With r2SCAN, we obtain for CaSi on a HfO2 substrate (remark: a learned potential made the glass) a Φ_m of the separated electrode of 2.71 eV and a work of adhesion W_ad for rigid separation of 2.51 J/m².